{"compound": "Zr3C2Sb2", "space_group": "R-3m", "method": "r2SCAN", "density [g cm⁻³]": 6.52, "energy above the lowest-energy combination of other phases [meV/atom]": 39, "cohesive energy [eV per atom]": 6.15, "D(E_F) [per eV per atom]": 0.17}
{"compound": "calcium bismuth chromium oxide Ca3Bi4Cr2O19", "space_group": "R-3", "method": "r2SCAN+rVV10", "volume per atom [Å³ per atom]": 16.2}
{"compound": "iron cobalt germanide Fe6CoGe", "space_group": "P4/mmm", "method": "r2SCAN", "density [g cm⁻³]": 8.16, "energy above the lowest-energy combination of other phases [meV/atom]": 31, "cohesive energy [eV per atom]": 4.65, "D(E_F) [per eV per atom]": 0.56}
{"compound": "lithium indium selenide LiIn5Se8", "space_group": "R-3m", "method": "r2SCAN", "formation energy [eV per atom]": -0.77}
{"compound": "Cr(HF2)3", "space_group": "R-3", "system": "(10-11) surface", "method": "r2SCAN+U+rVV10", "remark": "may be polar", "surface energy [J/m2]": 0.89}
{"compound": "barium palladium oxide BaPdO3", "space_group": "P6_3/mmc", "method": "r2SCAN", "formation energy [eV per atom]": -1.58}
{"compound": "actinium tin germanide AcSnGe", "space_group": "Cmcm", "method": "r2SCAN", "K_0 [GPa]": 59}
{"compound": "Li5AuO4", "space_group": "C2/m", "method": "DD-r2SCANH with spin-orbit coupling", "calculated band gap E_g [eV]": 5.19}
{"compound": "Hf-Pd-Zn compound HfPd2Zn", "space_group": "I4/mmm", "method": "r2SCAN", "modulus of rigidity (G) [GPa]": 55, "elastic modulus (E) [GPa]": 148}
{"compound": "Cu2ZnSiTe4", "space_group": "Pmn2_1", "system": "interstitial hydrogen (H(i))", "method": "r2SCAN+rVV10, against HSE06's band edges", "E_C − E_D [eV]": 1.03, "acceptor level position above E_v [eV]": 0.14, "deepest defect level measured from the nearest band edge [eV]": 0.14, "formation energy of H_i⁺ at the VBM [eV]": 1.64}
{"compound": "lithium vanadium arsenide Li7VAs4", "space_group": "C2/c", "method": "r2SCAN+rVV10", "formation energy [eV per atom]": -0.76}
{"compound": "lithium actinium antimonide Li6AcSb3", "space_group": "R-3m", "method": "G0W0 with spin-orbit coupling", "calculated band gap E_g [eV]": 0.81}
{"compound": "Ho-Pt compound HoPt8", "space_group": "I4/mmm", "method": "r2SCAN", "K_0 [GPa]": 232}
{"compound": "lithium hafnium zirconium sulfide LiHf2ZrS6", "space_group": "P-31m", "method": "r2SCAN", "formation energy [eV per atom]": -1.79}
{"compound": "Pd-Cd compound Pd3Cd", "space_group": "P6_3/mmc", "method": "r2SCAN", "volume per atom [Å³ per atom]": 15.9}
{"compound": "LaIn3(BO3)4", "space_group": "R32", "system": "neutral vacancy on the oxygen sublattice (V(O))", "method": "r2SCAN", "change in net spin moment caused by a single vacancy [Bohr magnetons]": 0.00}
{"compound": "LaAc4Ni2Pd2In", "space_group": "P2/m", "method": "r2SCAN", "volume per atom [Å³ per atom]": 27.5}
{"compound": "Tl3Ga5O12", "space_group": "P21", "method": "HSE06", "calculated band gap E_g [eV]": 1.94}
{"compound": "PdP4F12", "space_group": "I-43m", "method": "r2SCAN+rVV10", "magnetization M [μ_B/atom]": 0.00}
{"compound": "orthorhombic lanthanum gallate", "space_group": "Pnma", "method": "r2SCAN", "r2SCAN electronic dielectric constant": 4.63}
{"compound": "BeSiAs2", "space_group": "Pna2_1", "method": "r2SCAN+rVV10", "K_0 [GPa]": 85}
{"compound": "Tc-Co-Ir compound Tc4CoIr3", "space_group": "Amm2", "method": "r2SCAN", "formation energy [eV per atom]": -0.22}
{"compound": "LiCaSb", "space_group": "Pnma", "method": "HSE06", "calculated smallest direct gap [eV]": 1.17, "calculated band gap with SOC [eV]": 1.00}
{"compound": "Tl2GeO3", "space_group": "C2/c", "method": "HSEsol", "formation energy [eV per atom]": -1.21}
{"compound": "MgBeTe2", "space_group": "I-42d", "system": "Sb on Te's site", "method": "the study of a defect (r2SCAN+rVV10, against HSE06's band edges)", "formation energy of the defect with the Fermi level at mid-gap, under growth conditions that favour it [eV]": 0.83}
{"compound": "Ti2OTe2", "space_group": "I4/mmm", "system": "(001) surface", "method": "r2SCAN", "surface energy [J/m2]": 0.05}
{"compound": "Sc2SiAs", "space_group": "Cmcm", "method": "r2SCAN", "modulus of rigidity (G) [GPa]": 62, "elastic modulus (E) [GPa]": 153}
{"compound": "calcium magnesium nitride Ca5Mg4N6", "space_group": "C2/m", "method": "DD-RSH-CAM", "calculated band gap E_g [eV]": 3.25}
{"compound": "cesium thallium iodide CsTlI4", "space_group": "P2_1/c", "method": "HSE06", "calculated band gap E_g [eV]": 1.98}
{"compound": "aluminum vanadium oxide Al4V7O16", "space_group": "R-3m", "method": "r2SCAN", "remark": "the magnetic order is undecided", "magnetization M [μ_B/atom]": 0.04}
{"compound": "hafnium selenide HfSe", "space_group": "P-6m2", "system": "(10-10) surface plane", "method": "r2SCAN", "surface energy [J/m2]": 1.57}
{"compound": "Li2Sn4B9N9Se8", "space_group": "P3m1", "method": "r2SCAN+rVV10", "volume per atom [Å³ per atom]": 16.1}